Formula, Space group, Functional, "Relative coherence contribution to the lattice thermal conductivity at 600 K (BTE, r2SCAN) [%]", "Lattice thermal conductivity anisotropy ratio κ_max/κ_min at 600 K (BTE, r2SCAN)", Smallest eigenvalue of the κ_L tensor at 600 K (r2SCAN-BTE) [W m⁻¹ K⁻¹], Average phonon linewidth-to-frequency ratio at 600 K from the Boltzmann transport equation with r2SCAN [%], "Average κ_L (r2SCAN, 600 K) [W m⁻¹ K⁻¹]"
rock-salt SrO, Fm-3m, Boltzmann equation in r2SCAN, 3.04, 1.00, 5.91, 6.84, 5.91
MgHfO3, R3c, Boltzmann equation in r2SCAN, 9.00, 1.16, 5.16, 3.20, 5.43
Sc4Hf3O12, P-1, Boltzmann equation in r2SCAN, 52.00, 1.20, 1.79, 7.30, 1.94
SrDy₂O₄, "Fd-3m, No. 227", Boltzmann equation in r2SCAN, 8.05, 1.00, 6.08, 4.15, 6.08